First-principles data

Pca2₁ Hf0.5Zr0.5O2 with 6.25% Ce on the cation sites, in-plane lattice fixed to the polar phase's (001) plane at -3% biaxial strain, most stable orientation of this phase, one Hf15Zr15Ce2O64 special quasirandom structure / HSE06 on r2SCAN+rVV10 geometries (remark: not checked against measurements) / ΔE_HOMO relative to the polar Pca2_1 film, aligned at the anions -0.09 eV / conduction-band offset relative to the polar Pca21 film (anion-aligned) -0.14 eV
Ce-doped t-ZrO2 (P42/nmc, 6.25% Ce on cation sites), in-plane lattice fixed to the polar phase's (001) plane at -2% biaxial strain, most stable orientation of this phase, one Zr30Ce2O64 special quasirandom structure / HSE06 on r2SCAN+rVV10 geometries (remark: not checked against measurements) / ΔE_HOMO relative to the polar Pca2_1 film, aligned at the anions -0.19 eV / conduction-band offset relative to the polar Pca21 film (anion-aligned) 0.05 eV
barium-doped tetragonal HfO2 (space group P42/nmc) with Ba on 3.12% of its cation sites and compensating vacancies on 1.56% of its O sites, in-plane lattice fixed to the polar phase's (111) plane at +3% biaxial strain, most stable orientation of this phase, one Hf31BaO63 special quasirandom structure / HSE06 on r2SCAN+rVV10 geometries (remark: not checked against measurements; the tetragonal cell is distorted, and is tetragonal only on average) / ΔE_HOMO relative to the polar Pca2_1 film, aligned at the anions 0.00 eV / conduction-band offset relative to the polar Pca21 film (anion-aligned) 0.18 eV
Pbcn-phase HfO2, lattice-matched to the polar phase's (111) plane under +2% biaxial strain, in its own preferred orientation by energy / HSE06 on r2SCAN+rVV10 geometries (remark: not checked against measurements) / ΔE_HOMO relative to the polar Pca2_1 film, aligned at the anions -0.27 eV / conduction-band offset relative to the polar Pca21 film (anion-aligned) 0.13 eV
aluminum-doped tetragonal HfO2 (space group P42/nmc) with Al on 6.25% of its cation sites and compensating vacancies on 1.56% of its O sites, in-plane lattice fixed to the polar phase's (111) plane at -2% biaxial strain, most stable orientation of this phase, one Hf30Al2O63 special quasirandom structure / HSE06 on r2SCAN+rVV10 geometries (remark: not checked against measurements; the polar phase is strongly distorted; the tetragonal cell is distorted, and is tetragonal only on average) / ΔE_HOMO relative to the polar Pca2_1 film, aligned at the anions -0.06 eV / conduction-band offset relative to the polar Pca21 film (anion-aligned) 0.19 eV
monoclinic P21/c ZrO2 with 6.25% cation-site Sc doping and 1.56% of O sites vacant for charge compensation, in-plane lattice fixed to the polar phase's (001) plane at -2% biaxial strain, most stable orientation of this phase, one Zr30Sc2O63 special quasirandom structure / HSE06 on r2SCAN+rVV10 geometries (remark: not checked against measurements) / ΔE_HOMO relative to the polar Pca2_1 film, aligned at the anions -0.15 eV / conduction-band offset relative to the polar Pca21 film (anion-aligned) 0.00 eV
monoclinic P21/c ZrO2 doped with 6.25% Ti on the cation sites, in-plane lattice fixed to the polar phase's (001) plane at +3% biaxial strain, most stable orientation of this phase, one Zr30Ti2O64 special quasirandom structure / HSE06 on r2SCAN+rVV10 geometries (remark: not checked against measurements) / ΔE_HOMO relative to the polar Pca2_1 film, aligned at the anions 0.04 eV / conduction-band offset relative to the polar Pca21 film (anion-aligned) -0.03 eV
monoclinic (P21/c) Hf0.5Zr0.5O2 with Ge on 6.25% of the cation sites, clamped to the polar phase's (001) plane at -2% biaxial strain, in its own lowest orientation, one quasi-random Hf15Zr15Ge2O64 cell / HSE06 on r2SCAN+rVV10 geometries (remark: not checked against measurements) / ΔE_HOMO relative to the polar Pca2_1 film, aligned at the anions 0.08 eV / conduction-band offset relative to the polar Pca21 film (anion-aligned) -0.25 eV
antipolar orthorhombic (Pbca) ZrO2 with Mg on 3.12% of the cation sites and compensating vacancies on 1.56% of the O sites, clamped to the polar phase's (001) plane at 0% biaxial strain, in its own lowest orientation, one quasi-random Zr31MgO63 cell / HSE06 on r2SCAN+rVV10 geometries (remark: not checked against measurements) / ΔE_HOMO relative to the polar Pca2_1 film, aligned at the anions -0.10 eV / conduction-band offset relative to the polar Pca21 film (anion-aligned) -0.02 eV
tetragonal (P42/nmc) HfO2 with uncompensated O vacancies on 1.56% of the O sites, constrained to polar-phase (001) (ε_biaxial = -2%), own most stable orientation, Hf32O63 per cell / HSE06 on r2SCAN+rVV10 geometries (remark: not checked against measurements) / ΔE_HOMO relative to the polar Pca2_1 film, aligned at the anions 0.18 eV / conduction-band offset relative to the polar Pca21 film (anion-aligned) -0.03 eV
aluminum-doped tetragonal ZrO2 (space group P42/nmc) with Al on 6.25% of its cation sites and compensating vacancies on 1.56% of its O sites, in-plane lattice fixed to the polar phase's (111) plane at +1% biaxial strain, most stable orientation of this phase, one Zr30Al2O63 special quasirandom structure / HSE06 on r2SCAN+rVV10 geometries (remark: not checked against measurements) / ΔE_HOMO relative to the polar Pca2_1 film, aligned at the anions -0.14 eV / conduction-band offset relative to the polar Pca21 film (anion-aligned) 0.24 eV
antipolar orthorhombic (Pbca) ZrO2 doped with 6.25 cat.% Gd, charge-compensated by oxygen vacancies on 1.56% of the O sites, in-plane lattice fixed to the polar phase's (111) plane at -2% biaxial strain, most stable orientation of this phase, one Zr30Gd2O63 special quasirandom structure / HSE06 on r2SCAN+rVV10 geometries (remark: not checked against measurements; the polar phase is strongly distorted; 4f levels left out) / ΔE_HOMO relative to the polar Pca2_1 film, aligned at the anions -0.12 eV / conduction-band offset relative to the polar Pca21 film (anion-aligned) -0.69 eV
tetragonal (P42/nmc) HfO2 with Ti on 6.25% of the cation sites, clamped to the polar phase's (001) plane at -2% biaxial strain, in its own lowest orientation, one quasi-random Hf30Ti2O64 cell / HSE06 on r2SCAN+rVV10 geometries (remark: not checked against measurements; the tetragonal cell is distorted, and is tetragonal only on average) / ΔE_HOMO relative to the polar Pca2_1 film, aligned at the anions -0.18 eV / conduction-band offset relative to the polar Pca21 film (anion-aligned) 0.31 eV
Si-doped t-HfO2 (P42/nmc, 6.25% Si on cation sites), in-plane lattice fixed to the polar phase's (001) plane at -1% biaxial strain, most stable orientation of this phase, one Hf30Si2O64 special quasirandom structure / HSE06 on r2SCAN+rVV10 geometries (remark: not checked against measurements; the tetragonal cell is distorted, and is tetragonal only on average) / ΔE_HOMO relative to the polar Pca2_1 film, aligned at the anions -0.11 eV / conduction-band offset relative to the polar Pca21 film (anion-aligned) -0.04 eV
non-polar orthorhombic (Pbcn) HfO2 with Ce on 6.25% of the cation sites, clamped to the polar phase's (111) plane at +2% biaxial strain, in its own lowest orientation, one quasi-random Hf30Ce2O64 cell / HSE06 on r2SCAN+rVV10 geometries (remark: not checked against measurements) / ΔE_HOMO relative to the polar Pca2_1 film, aligned at the anions -0.23 eV / conduction-band offset relative to the polar Pca21 film (anion-aligned) -0.10 eV
P21/c-Hf0.5Zr0.5O2, in-plane lattice fixed to the polar phase's (111) plane at -2% biaxial strain, most stable orientation of this phase, one Hf16Zr16O64 special quasirandom structure / HSE06 on r2SCAN+rVV10 geometries (remark: not checked against measurements; the monoclinic phase is strongly distorted) / ΔE_HOMO relative to the polar Pca2_1 film, aligned at the anions -0.14 eV / conduction-band offset relative to the polar Pca21 film (anion-aligned) 0.03 eV
yttrium-doped tetragonal ZrO2 (space group P42/nmc) with Y on 6.25% of its cation sites and compensating vacancies on 1.56% of its O sites, in-plane lattice fixed to the polar phase's (001) plane at 0% biaxial strain, most stable orientation of this phase, one Zr30Y2O63 special quasirandom structure / HSE06 on r2SCAN+rVV10 geometries (remark: not checked against measurements) / ΔE_HOMO relative to the polar Pca2_1 film, aligned at the anions -0.12 eV / conduction-band offset relative to the polar Pca21 film (anion-aligned) 0.64 eV
monoclinic P21/c HfO2 with 3.12% cation-site Mg doping and 1.56% of O sites vacant for charge compensation, in-plane lattice fixed to the polar phase's (001) plane at 0% biaxial strain, most stable orientation of this phase, one Hf31MgO63 special quasirandom structure / HSE06 on r2SCAN+rVV10 geometries (remark: not checked against measurements) / ΔE_HOMO relative to the polar Pca2_1 film, aligned at the anions -0.06 eV / conduction-band offset relative to the polar Pca21 film (anion-aligned) 0.22 eV
polar orthorhombic (Pca21) Hf0.5Zr0.5O2 with Ga on 6.25% of the cation sites and compensating vacancies on 1.56% of the O sites, clamped to the polar phase's (001) plane at +1% biaxial strain, in its own lowest orientation, one quasi-random Hf15Zr15Ga2O63 cell / HSE06 on r2SCAN+rVV10 geometries (remark: not checked against measurements) / ΔE_HOMO relative to the polar Pca2_1 film, aligned at the anions -0.01 eV / conduction-band offset relative to the polar Pca21 film (anion-aligned) 0.02 eV
antipolar orthorhombic (Pbca) ZrO2 with Ge on 6.25% of the cation sites, clamped to the polar phase's (001) plane at -2% biaxial strain, in its own lowest orientation, one quasi-random Zr30Ge2O64 cell / HSE06 on r2SCAN+rVV10 geometries (remark: not checked against measurements) / ΔE_HOMO relative to the polar Pca2_1 film, aligned at the anions 0.08 eV / conduction-band offset relative to the polar Pca21 film (anion-aligned) -0.28 eV
HfO2 (polar orthorhombic Pca2₁) doped with Ca on 3.12% of the cation sublattice and charge-balanced by vacancies on 1.56% of O sites, in-plane lattice fixed to the polar phase's (111) plane at -3% biaxial strain, most stable orientation of this phase, one Hf31CaO63 special quasirandom structure / HSE06 on r2SCAN+rVV10 geometries (remark: not checked against measurements) / ΔE_HOMO relative to the polar Pca2_1 film, aligned at the anions 0.00 eV / conduction-band offset relative to the polar Pca21 film (anion-aligned) -0.02 eV
Si-doped t-Hf0.5Zr0.5O2 (P42/nmc, 6.25% Si on cation sites), in-plane lattice fixed to the polar phase's (111) plane at -2% biaxial strain, most stable orientation of this phase, one Hf15Zr15Si2O64 special quasirandom structure / HSE06 on r2SCAN+rVV10 geometries (remark: not checked against measurements; the tetragonal cell is distorted, and is tetragonal only on average) / ΔE_HOMO relative to the polar Pca2_1 film, aligned at the anions -0.10 eV / conduction-band offset relative to the polar Pca21 film (anion-aligned) 0.01 eV
lanthanum-doped tetragonal Hf0.5Zr0.5O2 (space group P42/nmc) with La on 6.25% of its cation sites and compensating vacancies on 1.56% of its O sites, in-plane lattice fixed to the polar phase's (111) plane at -1% biaxial strain, most stable orientation of this phase, one Hf15Zr15La2O63 special quasirandom structure / HSE06 on r2SCAN+rVV10 geometries (remark: not checked against measurements; the tetragonal cell is distorted, and is tetragonal only on average) / ΔE_HOMO relative to the polar Pca2_1 film, aligned at the anions -0.09 eV / conduction-band offset relative to the polar Pca21 film (anion-aligned) 0.54 eV
ZrO2 with the tetragonal P42/nmc structure, lattice-matched to the polar phase's (111) plane under -2% biaxial strain, in its own preferred orientation by energy / HSE06 on r2SCAN+rVV10 geometries (remark: not checked against measurements) / ΔE_HOMO relative to the polar Pca2_1 film, aligned at the anions -0.13 eV / conduction-band offset relative to the polar Pca21 film (anion-aligned) 0.00 eV